First-principles data

With TM, we obtain for trigonal S6 Sn1 Ta1 Zr1 [P3m1] (at 1 GPa) a calculated band gap of 0.0 eV. Calculations on TaTiCo6 [P4/mmm] with HSE06 yield a calculated band gap of 0.0 eV. With HSE06, we obtain for tetragonal F1 In1 O3 Pb2 [P4/nmm] a calculated band gap of 3.0 eV. Calculations on AuC2N3 [Cmcm] (-2.4% biaxial strain in the (001) plane) with GW (G0W0 from PBE) yield a calculated band gap of 3.7 eV. Calculations on tetragonal Si1 Ta1 Zn2 [P4/mmm] with LDA yield a calculated band gap of 0.0 eV. With WC, we obtain for tetragonal Br2 Cl4 Rb2 Se1 [I4/mmm] a calculated band gap of 2.1 eV. Calculations on orthorhombic O3 Sr2 Zn1 [Immm] (at the lattice parameters of Ca2ZnO3) with evGW0@r2SCAN yield a calculated band gap of 5.1 eV. With DD-r2SCANH+SOC, we obtain for tetragonal O5 P1 Ta1 [P4/nmm] a calculated band gap of 6.7 eV.